| Crystal | System | Method | Remark | Shortest bond from adsorbate F to surface Ir [Å] | Shortest bond from adsorbate Ta to surface O [Å] | Largest change in Ta-F bond length on adsorption [Å] |
|---|---|---|---|---|---|---|
| TaF5 on a (2×2)-O overlayer at fcc hollows on Ir(111), θ_O = 1/4 ML | molecular adsorption, coverage 0.98 nm⁻² | r2SCAN+rVV10 | a bond of the surface opens | 2.09 | 1.88 | 0.246 |